Calculated properties

The reaction CH3(g) + H* → CH4(g) (abstraction by a radical) at a surface Si atom on Si(001)-(2×1):H (simulation box cross-sectional area: 2.36 nm2) was studied in r2SCAN+rVV10, where its saddle-point distance R(C···H) of the bond formed in the reaction equals 1.85 angstrom, its TS bond length of the scissile Si-H bond equals 1.55 angstrom and its lower bound on the imaginary frequency of the transition state equals 303 cm^-1.